Computed values

Q: What does ωB97M-V/C-PCM//B3LYP-D4 give for the aqueous cleavage of the Si-N bond of SiF2-NH in the ring SiF2NH(SiH2NH)2 (a cluster model of silicon nitride) by water (helped by H3PO4) (3 further explicit waters, etchant at 1 mol/L, associative path) (remark: this method missed its lab check)?
A: The Gibbs energy of the fourth transition state relative to the separated reactants (2 H transfers, 25 °C) is 27.2 kJ/mol, the Gibbs energy of the fourth intermediate relative to the separated reactants (adduct, 25 °C) is -40.5 kJ/mol, the Gibbs energy of the fifth transition state relative to the separated reactants (Si-O breaks and 3 H transfers, 25 °C) is 44.9 kJ/mol, the Gibbs energy of the fifth intermediate relative to the separated reactants (adduct, 25 °C) is 25.4 kJ/mol, the Gibbs energy of the sixth transition state relative to the separated reactants (H transfer, 25 °C) is 31.7 kJ/mol and the Gibbs energy of the sixth intermediate relative to the separated reactants (adduct, 25 °C) is 12.9 kJ/mol.

Task: estimate the rev-vdW-DF2 result for a single H_Si defect in the first atomic layer of Ti<sub>5</sub>Si<sub>3</sub>(0001) (Si/Ti termination) (H relaxed to one side of the vacancy, including the energy of vacancy formation) (remark: not fully relaxed; metastable, as the impurity lies lower away from the site).
Answer: height of H above the clean surface's top atoms -0.60 Å, displacement of H from the lattice site 0.95 Å, distance from H to the nearest Ti 1.94 Å, Bader charge of H -0.71 e and largest displacement of a host atom 0.50 Å

Task: estimate the PBEsol on r²SCAN+rVV10 geometries result for a free-standing (101) film of 8 cation layers cut from tetragonal (P42/nmc) HfO2 (indexed on a 3.6 × 3.6 × 5.2 Å cell, with 4 × (O replaced by 2 F) on each face per 45 Å² cell) (remark: not checked against measurements; it may have no barrier to the lower form; only metastable).
Answer: surface energy (mean of both faces, relative to the crystal and free HF and H2O at 0 K) -0.86 J/m², energy relative to the bulk monoclinic (P21/c) phase and free HF and H2O at 0 K -15.7 meV per cation and magnitude of the difference between its faces' vacuum levels 0.04 eV

Task: estimate the PBEsol ΔSCF on r²SCAN+rVV10 geometries result for a C atom (in CH3; bonded to 3 H, and to C of the surface) of reacted GaMe3 (split into C2H6Ga (on O) and C2H6 (with CH3 from the slab, with no bond to the surface)) on α-cristobalite SiO<sub>2</sub>(101) surface with 4.9 OCH<sub>3</sub> groups per nm² (surface concentration Γ = 0.61 nm⁻²) (remark: its lab check passed, but had no case like this; other products may be lower).
Answer: core-level C 1s binding energy (from the vacuum level of the adsorbate-free surface, calibrated to one measured line) 289.35 eV

Q: What does r²SCAN give for substitutional magnesium in diamond-cubic Ge (No. 227) (at the measured lattice, charge -2, Td symmetry, local vibrational mode: the only one, 3-fold degenerate) (remark: the cell may be too small)?
A: The isotope shift of the harmonic wavenumber (²⁶Mg in place of ²⁴Mg at the defect's Mg) is -10.5 cm-1.

Task: estimate the r²SCAN+rVV10 result for single Ca atom on free-standing ML 1H-MoSe<sub>2</sub> with one empty Se column (transition-state structure for through-plane migration across the sheet).
Answer: distance from the sheet's mid-plane 0.00 Å, Bader charge of Ca 1.22 e, Hirshfeld moment of Ca 0.00 μB, net spin moment 0.0 μB, shortest Ca-Mo distance 2.58 Å and shortest Ca-Se distance 3.15 Å

Q: What does RPBE give for Ge segregated to a substitutional site at the Σ5 (210)[001] STGB in fcc Cu (one Ge per 0.14 nm² of grain boundary, 0 K tensile test along the boundary normal without Poisson contraction, 30-site bicrystal, smallest width 3.6 Å, boundary separation 12 Å, strain referenced to the pristine bicrystal length, tensile positive)?
A: The normal stress (at 18% strain) is 7.7 GPa.

Task: estimate the LAK + Landauer transport result for the Σ9 (7 7 10)/(-1 -1 14)[1-10] asymmetric tilt grain boundary in bcc Ta (remark: the same calculation in r2SCAN missed its lab check; may include another fault beside the boundary; may depend on the cell's size).
Answer: specific resistance 1.43 fΩ m², mean electron reflection probability (incident from the (7 7 10) grain) 69.9 %, mean electron reflection probability (incident from the (-1 -1 14) grain) 70.9 % and Landauer conductance per area 0.4921 ×10¹⁵ S/m²

Q: What does HSE give for substitutional nitrogen on the oxygen site complexed with substitutional nitrogen on the oxygen site in monoclinic ZrO<sub>2</sub> (No. 14) (ground-state configuration in each charge state) (remark: the spin is unsure; the supercell may bias an open shell's anisotropy; not checked against measurements)?
A: The change in formation energy at a hydrostatic volume change of -1.5% (charge +2, Fermi level at the valence band top) is 81 meV, the change in formation energy at a hydrostatic volume change of +1.5% (charge +2, Fermi level at the valence band top) is -95 meV, the change in formation energy at -2% biaxial strain in the (001) plane (charge +2, Fermi level at the valence band top) is -47 meV, the change in formation energy at +2% biaxial strain in the (001) plane (charge +2, Fermi level at the valence band top) is -120 meV, the change in formation energy at -1% strain under uniaxial stress along [100] (charge +2, Fermi level at the valence band top) is -9 meV and the change in formation energy at +1% strain under uniaxial stress along [100] (charge +2, Fermi level at the valence band top) is 7 meV.

Q: What does HISS give for a carbon interstitial defect complexed with substitutional germanium in Si-I (total magnetic moment 0 μB for q = 0 and 1 μB for q = -1)?
A: The mass-weighted displacement ΔQ between the charge states (0/-1) is 1.63 amu^½ Å and the largest displacement of an atom between the charge states (0/-1) is 0.28 Å.

Q: What does HSE give for substitutional sulfur on the nitrogen site complexed with substitutional hafnium on the aluminum site in wurtzite AlN (charge 0, spin 1, about C3v symmetry, nucleus: Al with 4 N at 1.89 to 1.93 Å, 4.39 Å from the atom with the most spin) (remark: the isotropic part lacks core polarization)?
A: The isotropic ²⁷Al hyperfine coupling a is -2.08 MHz and the axial ²⁷Al hyperfine coupling b (A∥ = a + 2b) is -0.12 MHz.

Task: estimate the rev-vdW-DF2 result for CH<sub>3</sub> adsorbed on the mixed aluminum/nickel-terminated (110) face of NiAl already covered with 3.2 CH<sub>2</sub>CHCH<sub>2</sub> species per square nanometer (lateral cell area: 0.94 nm²) (remark: this method missed its lab check on clean surfaces).
Answer: adsorption energy (negative if bound) -1.68 eV and change in adsorption energy from the clean surface (positive if weaker) 0.00 eV